Relaxed structures from a DFT study of W on Si's site at the Si core of the 90° Shockley partial in SiC (F-43m)

They can include metastable forms and reference structures, such as a clean host or a free molecule. Learned potentials proposed many of the starting structures, and made any amorphous part.

The defect in the dipole's cell (C288Si287W, charge -2, net moment 2 μB), relaxed in r2SCAN:
576
Lattice="15.0888 -15.1411 0.0158 16.9147 15.1411 -0.0209 0 0 12.3218" pbc="T T T"
C 12.053 -10.418 0.01
Si 13.835 -9.778 0.009
C 8.442 -7.885 0.017
C 13.822 -7.886 0.007
Si 15.606 -7.253 0.006
Si 10.239 -7.239 0.006
C 15.643 -5.366 0.006
C 20.925 -5.381 0.006
Si 22.697 -4.787 0.022
Si 6.603 -4.699 0.013
Si 12.087 -4.711 0.004
Si 17.428 -4.732 0.003
C 22.752 -2.901 0.023
C 27.846 -2.92 0.006
C 6.53 -2.817 0.008
C 12.19 -2.824 0.002
C 17.537 -2.846 0.001
Si 2.88 -2.197 0.007
Si 14.027 -2.195 0.005
C 2.614 -0.309 0.022
C 14.295 -0.312 0.002
Si 0.812 0.32 -0.001
C 16.282 2.211 -0.003
C 27.267 2.155 0.004
Si 18.08 2.841 -0.006
Si 29.042 2.829 -0.007
Si 12.815 2.884 -0.005
C 18.157 4.733 0
C 23.55 4.681 0.028
C 12.867 4.758 0.004
Si 25.351 5.331 0.004
Si 9.351 5.375 -0.007
Si 14.629 5.37 0.002
Si 19.951 5.353 0.004
C 9.341 7.237 -0.002
C 14.637 7.252 0.005
C 19.968 7.252 0.001
Si 11.104 7.846 0.021
Si 16.401 7.884 -0.001
Si 21.757 7.886 0.006
C 11.082 9.712 0.047
C 16.364 9.773 -0.005
C 21.731 9.786 -0.005
Si 12.827 10.351 0.005
Si 18.13 10.407 -0.009
C 18.033 12.297 -0.017
Si 14.471 12.905 -0.019
Si 10.831 0.462 0.12
Si 23.541 2.755 0.064
Si 24.52 -2.326 0.17
C 25.057 -0.501 0.605
C 26.591 -0.496 1.315
W 8.716 0.385 1.304
C 13.052 -12.938 1.545
Si 14.814 -12.296 1.548
C 14.737 -10.408 1.547
C 20.032 -10.369 1.531
Si 16.505 -9.771 1.546
C 11.129 -7.89 1.548
C 16.489 -7.886 1.545
C 21.775 -7.882 1.539
Si 12.928 -7.252 1.548
Si 18.259 -7.249 1.544
C 12.964 -5.354 1.548
C 18.29 -5.37 1.543
Si 20.063 -4.752 1.545
Si 9.36 -4.658 1.516
Si 14.768 -4.728 1.545
C 20.148 -2.869 1.539
C 14.877 -2.839 1.547
C 9.402 -2.722 1.469
Si 16.692 -2.203 1.539
Si 11.326 -2.143 1.527
C 22.172 -0.382 1.489
C 16.939 -0.318 1.524
Si 18.759 0.31 1.497
Si 30.175 0.31 1.509
C 3.261 2.227 1.53
C 13.648 2.224 1.54
C 18.964 2.2 1.527
C 8.428 2.395 1.499
Si 15.425 2.848 1.539
Si 20.793 2.804 1.532
Si 4.987 2.9 1.513
Si 10.2 2.895 1.525
C 15.5 4.737 1.541
C 20.848 4.709 1.542
C 26.244 4.664 1.538
C 10.232 4.78 1.538
Si 6.699 5.4 1.51
Si 11.991 5.374 1.545
Si 17.277 5.365 1.54
C 22.667 7.249 1.549
C 17.293 7.259 1.54
Si 13.75 7.869 1.547
Si 19.073 7.889 1.54
C 13.716 9.748 1.548
C 19.042 9.786 1.535
Si 15.464 10.393 1.535
Si 20.824 10.428 1.534
C 15.372 12.279 1.522
Si 17.112 12.929 1.521
C 16.889 14.82 1.515
Si 11.13 -9.804 1.551
Si 23.547 -7.297 1.55
Si 7.544 -7.234 1.56
C 23.541 -5.447 1.559
C 7.546 -5.306 1.551
Si 25.29 -4.841 1.625
C 3.83 -2.815 1.553
Si 21.92 -2.272 1.553
Si 26.964 -2.332 1.554
Si 5.626 -2.15 1.565
C 5.337 -0.263 1.591
C 11.744 -0.302 1.576
Si 3.486 0.341 1.551
Si 13.488 0.332 1.552
Si 26.266 2.727 1.551
Si 22.654 5.327 1.567
C 11.993 7.242 1.556
C 25.263 -2.997 1.714
C 24.383 2.106 1.656
Si 23.918 0.231 1.867
C 29.279 -0.339 3.008
Si 21.338 0.268 3.018
Si 27.401 0.263 2.962
Si 7.566 2.971 3.036
C 15.715 -12.928 3.086
Si 17.466 -12.287 3.089
C 12.049 -10.425 3.088
C 17.395 -10.404 3.085
Si 13.833 -9.782 3.086
Si 19.15 -9.761 3.08
C 8.442 -7.889 3.097
C 13.822 -7.89 3.086
C 19.13 -7.888 3.082
Si 15.605 -7.255 3.084
Si 20.894 -7.272 3.081
Si 10.237 -7.231 3.084
C 15.643 -5.368 3.083
C 20.901 -5.415 3.085
C 10.255 -5.308 3.075
Si 22.667 -4.846 3.091
Si 12.078 -4.701 3.088
Si 17.428 -4.733 3.082
Si 6.65 -4.649 3.098
C 22.675 -3.02 3.089
C 27.849 -2.905 3.101
C 12.16 -2.808 3.095
C 17.534 -2.848 3.079
C 6.639 -2.694 3.102
Si 2.873 -2.2 3.084
Si 14.019 -2.189 3.088
Si 19.321 -2.222 3.076
Si 8.592 -2.139 3.071
C 9.183 -0.374 3.133
C 2.628 -0.308 3.079
C 14.298 -0.309 3.104
C 19.548 -0.335 3.055
Si 0.827 0.322 3.066
Si 16.103 0.321 3.081
Si 10.893 0.367 3.084
C 16.289 2.211 3.076
C 21.66 2.157 3.095
C 27.242 2.16 3.063
C 5.821 2.345 3.071
C 11.037 2.256 3.079
Si 18.087 2.838 3.072
Si 29.031 2.818 3.059
Si 12.8 2.86 3.082
C 12.857 4.742 3.084
C 18.162 4.734 3.077
C 23.547 4.679 3.128
C 7.576 4.82 3.057
Si 25.351 5.326 3.086
Si 9.35 5.392 3.068
Si 14.624 5.363 3.081
Si 19.957 5.355 3.081
C 14.634 7.247 3.085
C 9.34 7.25 3.082
C 19.977 7.262 3.079
Si 11.109 7.843 3.1
Si 16.399 7.881 3.08
Si 21.77 7.9 3.085
C 11.091 9.698 3.129
C 16.362 9.771 3.076
C 21.759 9.821 3.076
Si 12.827 10.355 3.093
Si 18.127 10.405 3.072
C 18.028 12.295 3.062
Si 14.466 12.914 3.054
Si 6.046 0.496 3.179
Si 23.53 2.757 3.184
Si 24.355 -2.349 3.267
C 23.846 -0.516 3.73
Si 8.13 0.496 4.316
C 22.306 -0.502 4.403
C 26.734 -0.383 4.546
C 13.037 -12.941 4.62
Si 14.807 -12.302 4.625
C 14.733 -10.412 4.627
C 20.028 -10.364 4.631
Si 11.148 -9.783 4.629
Si 16.502 -9.774 4.625
C 11.139 -7.879 4.624
C 16.486 -7.889 4.625
C 21.774 -7.874 4.625
Si 18.256 -7.253 4.622
Si 23.547 -7.285 4.636
Si 7.544 -7.238 4.639
Si 12.934 -7.249 4.624
C 12.97 -5.356 4.621
C 18.285 -5.376 4.623
C 23.543 -5.429 4.644
C 7.548 -5.314 4.637
Si 20.056 -4.764 4.622
Si 9.367 -4.681 4.638
Si 14.773 -4.728 4.623
C 20.134 -2.891 4.62
C 3.808 -2.833 4.623
C 14.885 -2.843 4.621
Si 21.903 -2.328 4.611
Si 26.959 -2.275 4.631
Si 5.58 -2.153 4.628
Si 16.695 -2.204 4.619
C 16.942 -0.319 4.618
Si 3.432 0.334 4.633
Si 13.453 0.337 4.649
Si 18.741 0.314 4.601
Si 30.153 0.307 4.567
C 3.252 2.227 4.619
C 13.651 2.222 4.623
C 18.953 2.205 4.616
C 8.437 2.321 4.562
Si 15.43 2.844 4.617
Si 20.774 2.818 4.62
Si 26.337 2.805 4.636
Si 4.979 2.905 4.62
Si 10.203 2.904 4.602
C 15.499 4.736 4.621
C 20.842 4.719 4.626
C 26.279 4.707 4.621
C 10.216 4.771 4.611
Si 22.647 5.338 4.648
Si 6.697 5.409 4.601
Si 11.987 5.367 4.625
Si 17.278 5.362 4.619
C 11.988 7.236 4.638
C 17.292 7.256 4.62
C 22.664 7.254 4.63
Si 13.749 7.864 4.626
Si 19.072 7.884 4.619
C 13.717 9.74 4.627
C 19.038 9.779 4.613
Si 15.463 10.394 4.614
Si 20.817 10.419 4.614
C 15.37 12.285 4.6
Si 17.112 12.93 4.599
C 16.889 14.822 4.578
Si 25.299 -4.829 4.683
C 25.277 -2.976 4.739
C 9.402 -2.777 4.654
Si 11.297 -2.147 4.651
C 5.186 -0.283 4.662
C 11.62 -0.262 4.694
C 24.556 2.139 4.741
Si 24.987 0.258 4.953
C 7.801 -0.291 6.005
Si 21.511 0.259 6.048
Si 8.322 -2.15 6.111
C 19.637 -0.338 6.101
C 29.361 -0.342 6.123
Si 27.566 0.261 6.08
C 21.691 2.158 6.137
C 5.871 2.257 6.146
Si 7.59 2.935 6.111
C 7.576 4.792 6.133
Si 9.345 5.386 6.148
C 18.03 12.297 6.144
Si 14.471 12.905 6.141
C 15.706 -12.929 6.167
Si 17.456 -12.286 6.168
C 12.053 -10.419 6.17
C 17.392 -10.398 6.166
Si 13.835 -9.779 6.169
Si 19.145 -9.741 6.161
C 8.444 -7.888 6.179
C 13.822 -7.887 6.166
C 19.134 -7.868 6.163
Si 15.606 -7.253 6.166
Si 10.243 -7.248 6.168
Si 20.902 -7.25 6.164
C 15.643 -5.366 6.165
C 20.924 -5.378 6.168
C 10.277 -5.345 6.16
Si 22.697 -4.786 6.183
Si 6.602 -4.7 6.174
Si 12.093 -4.716 6.163
Si 17.428 -4.732 6.163
C 22.751 -2.9 6.184
C 27.846 -2.919 6.167
C 6.522 -2.81 6.171
C 12.2 -2.828 6.16
C 17.538 -2.845 6.16
Si 2.876 -2.198 6.169
Si 14.037 -2.198 6.163
Si 19.333 -2.219 6.152
C 2.618 -0.31 6.18
C 14.312 -0.316 6.166
Si 0.813 0.32 6.157
Si 16.102 0.321 6.153
Si 6.041 0.36 6.182
C 16.287 2.211 6.159
C 27.267 2.155 6.165
C 11.078 2.347 6.156
Si 18.084 2.841 6.155
Si 23.541 2.755 6.225
Si 29.042 2.828 6.153
Si 12.831 2.895 6.16
C 18.158 4.734 6.161
C 23.55 4.68 6.189
C 12.871 4.764 6.166
Si 25.351 5.329 6.166
Si 14.633 5.374 6.163
Si 19.952 5.353 6.165
C 9.339 7.242 6.159
C 14.638 7.254 6.166
C 19.968 7.252 6.163
Si 11.104 7.849 6.18
Si 16.402 7.885 6.16
Si 21.757 7.886 6.168
C 11.081 9.713 6.208
C 16.364 9.774 6.156
C 21.731 9.787 6.158
Si 12.827 10.352 6.166
Si 18.129 10.407 6.153
Si 24.52 -2.325 6.331
Si 10.93 0.496 6.283
C 25.057 -0.501 6.766
Si 8.83 0.503 7.32
C 26.592 -0.496 7.476
C 9.414 -2.743 7.618
C 8.452 2.317 7.63
C 13.05 -12.938 7.705
Si 14.812 -12.296 7.708
C 14.736 -10.408 7.708
C 20.026 -10.363 7.689
Si 11.131 -9.807 7.713
Si 16.504 -9.77 7.707
C 11.132 -7.896 7.71
C 16.488 -7.885 7.706
C 21.773 -7.879 7.7
Si 12.93 -7.255 7.709
Si 23.545 -7.294 7.712
Si 7.547 -7.233 7.72
Si 18.258 -7.248 7.704
C 12.968 -5.358 7.708
C 18.289 -5.368 7.704
C 23.54 -5.445 7.72
C 7.552 -5.302 7.71
Si 9.373 -4.668 7.674
Si 14.772 -4.73 7.706
Si 20.062 -4.75 7.707
C 20.148 -2.868 7.7
C 3.822 -2.816 7.715
C 14.883 -2.841 7.708
Si 21.92 -2.271 7.714
Si 26.964 -2.332 7.715
Si 11.345 -2.153 7.685
Si 16.696 -2.204 7.7
Si 5.608 -2.146 7.73
C 22.172 -0.382 7.65
C 11.766 -0.299 7.742
C 16.946 -0.319 7.687
Si 3.472 0.341 7.718
Si 13.511 0.325 7.717
Si 18.763 0.31 7.659
Si 30.174 0.31 7.669
C 3.254 2.229 7.69
C 13.654 2.219 7.702
C 18.966 2.2 7.689
Si 26.267 2.726 7.713
Si 15.43 2.846 7.701
Si 20.795 2.804 7.694
Si 4.977 2.909 7.674
Si 10.206 2.943 7.687
C 15.499 4.736 7.703
C 20.85 4.71 7.704
C 26.244 4.662 7.7
C 10.22 4.795 7.699
Si 22.655 5.328 7.729
Si 6.695 5.404 7.67
Si 11.991 5.376 7.705
Si 17.278 5.365 7.701
C 11.989 7.242 7.717
C 17.292 7.258 7.701
C 22.668 7.251 7.71
Si 13.749 7.869 7.708
Si 19.073 7.888 7.701
C 13.714 9.748 7.709
C 19.041 9.786 7.696
Si 15.463 10.392 7.697
Si 20.822 10.429 7.696
C 15.371 12.279 7.683
Si 17.11 12.928 7.682
C 16.887 14.82 7.673
Si 25.29 -4.841 7.786
C 5.31 -0.259 7.763
C 24.383 2.106 7.817
C 25.263 -2.997 7.875
Si 23.918 0.231 8.028
C 9.118 -0.282 9.026
Si 27.401 0.262 9.123
C 15.711 -12.928 9.247
Si 17.461 -12.286 9.25
C 17.392 -10.402 9.246
Si 13.833 -9.783 9.248
Si 19.147 -9.758 9.241
C 13.822 -7.89 9.248
C 19.129 -7.886 9.243
Si 15.605 -7.255 9.246
Si 20.893 -7.271 9.242
Si 10.239 -7.235 9.245
C 15.644 -5.368 9.246
C 20.901 -5.415 9.246
C 10.261 -5.314 9.233
Si 12.083 -4.706 9.247
Si 17.428 -4.733 9.245
C 17.534 -2.848 9.242
Si 2.868 -2.199 9.249
Si 14.028 -2.192 9.25
Si 19.321 -2.222 9.238
Si 8.613 -2.104 9.188
C 2.614 -0.308 9.242
C 19.549 -0.335 9.218
C 29.279 -0.339 9.169
Si 0.819 0.321 9.228
Si 10.885 0.343 9.247
Si 16.109 0.319 9.245
Si 21.339 0.269 9.18
C 11.018 2.237 9.218
C 16.291 2.211 9.239
C 27.242 2.16 9.225
C 5.812 2.361 9.222
Si 12.793 2.849 9.238
Si 18.089 2.839 9.234
Si 29.031 2.817 9.221
Si 7.575 2.947 9.176
C 12.849 4.734 9.244
C 18.163 4.735 9.239
C 7.577 4.804 9.202
Si 25.352 5.326 9.247
Si 9.342 5.396 9.236
Si 14.62 5.358 9.243
Si 19.958 5.357 9.243
C 14.63 7.243 9.245
C 9.337 7.252 9.243
C 19.979 7.264 9.24
Si 16.397 7.879 9.241
Si 21.773 7.904 9.246
C 16.36 9.768 9.237
C 21.764 9.828 9.236
Si 18.125 10.404 9.234
C 18.025 12.294 9.224
Si 14.465 12.914 9.215
C 12.05 -10.426 9.25
C 8.443 -7.888 9.257
Si 22.666 -4.846 9.254
Si 6.656 -4.636 9.255
C 22.675 -3.02 9.25
C 27.848 -2.906 9.262
C 12.171 -2.811 9.253
C 6.649 -2.67 9.251
C 14.308 -0.312 9.269
Si 6.007 0.509 9.348
C 21.661 2.157 9.257
Si 23.531 2.757 9.346
C 23.548 4.68 9.289
Si 11.107 7.843 9.264
C 11.09 9.697 9.29
Si 12.826 10.354 9.255
Si 24.355 -2.349 9.428
C 23.847 -0.516 9.891
Si 8.111 0.503 10.346
C 22.307 -0.502 10.565
C 26.735 -0.383 10.708
Si 30.152 0.307 10.73
C 8.429 2.317 10.705
C 16.886 14.822 10.742
C 13.037 -12.941 10.782
Si 14.807 -12.301 10.787
C 14.733 -10.412 10.789
C 20.027 -10.361 10.789
Si 11.148 -9.782 10.791
Si 16.503 -9.774 10.787
C 11.139 -7.877 10.787
C 16.486 -7.889 10.787
C 21.776 -7.878 10.782
Si 18.256 -7.253 10.784
Si 23.547 -7.287 10.801
Si 7.545 -7.233 10.798
Si 12.934 -7.248 10.787
C 12.97 -5.355 10.785
C 18.285 -5.376 10.785
C 23.543 -5.43 10.806
C 7.552 -5.305 10.794
Si 20.057 -4.764 10.784
Si 25.299 -4.83 10.845
Si 9.371 -4.669 10.781
Si 14.772 -4.728 10.787
C 20.134 -2.892 10.782
C 3.813 -2.83 10.782
C 9.419 -2.754 10.772
C 14.884 -2.843 10.787
Si 21.903 -2.328 10.772
Si 26.959 -2.275 10.792
Si 11.304 -2.151 10.809
Si 16.695 -2.204 10.782
Si 5.59 -2.137 10.79
C 5.16 -0.276 10.82
C 11.593 -0.272 10.842
C 16.942 -0.319 10.782
Si 3.419 0.336 10.797
Si 13.437 0.334 10.803
Si 18.741 0.314 10.764
C 3.248 2.23 10.778
C 13.642 2.218 10.779
C 18.953 2.205 10.778
Si 15.424 2.842 10.778
Si 20.775 2.818 10.782
Si 26.337 2.806 10.798
Si 4.974 2.912 10.776
Si 10.193 2.892 10.76
C 15.496 4.733 10.781
C 20.842 4.72 10.787
C 26.279 4.708 10.783
C 10.213 4.763 10.768
Si 22.648 5.34 10.809
Si 6.699 5.401 10.755
Si 11.983 5.361 10.788
Si 17.276 5.361 10.78
C 11.987 7.232 10.799
C 17.291 7.255 10.78
C 22.666 7.257 10.791
Si 13.747 7.861 10.788
Si 19.072 7.885 10.78
C 13.716 9.739 10.788
C 19.039 9.78 10.773
Si 15.463 10.393 10.776
Si 20.819 10.423 10.774
C 15.369 12.284 10.762
Si 17.111 12.929 10.761
C 25.277 -2.977 10.901
C 24.557 2.14 10.902
Si 24.987 0.258 11.114
C 7.797 -0.356 11.95
Si 8.334 -2.14 12.224
Si 21.511 0.259 12.209
Si 27.566 0.261 12.241
C 15.708 -12.929 12.329
Si 17.458 -12.286 12.331
C 17.394 -10.398 12.328
Si 19.149 -9.743 12.324
C 19.135 -7.87 12.325
Si 20.905 -7.254 12.324
C 10.268 -5.329 12.318
Si 19.332 -2.219 12.314
C 19.637 -0.338 12.263
C 29.361 -0.342 12.285
Si 16.091 0.322 12.312
Si 6.07 0.363 12.315
C 21.691 2.158 12.298
C 5.863 2.258 12.296
C 11.066 2.325 12.299
Si 7.581 2.932 12.267
C 7.578 4.792 12.288
